DFT results

[r²SCAN] Co4Zr3Hf (Pmmm), neutral antisite cobalt on the zirconium sublattice (site 1 of 2), 32-atom host supercell: density of states within about 0.4 eV of the Fermi energy = 0.506 states/eV per atom, spin polarization near EF = 55.32 %, net spin magnetic moment per cell = 17.62 μB, highest spin moment of any atom = 2.139 μB
[r²SCAN] Cu2Pd9Co (P4/mmm), neutral antisite palladium on the copper sublattice, 48-atom host supercell (remark: not the ground state): density of states within about 0.4 eV of the Fermi energy = 0.965 states/eV per atom, spin polarization near EF = -22.43 %, highest spin moment of any atom = 2.365 μB
[PBEsol] Mo5VTi2N4 (Pmm2), neutral antisite titanium on the molybdenum sublattice (site 1 of 5), 24-atom host supercell: density of states within about 0.4 eV of the Fermi energy = 0.560 states/eV per atom
[PBEsol] Sn6ScCa (P4/mmm), niobium-for-scandium substitution, 1 out of 4: density of states within about 0.4 eV of the Fermi energy = 0.522 states/eV per atom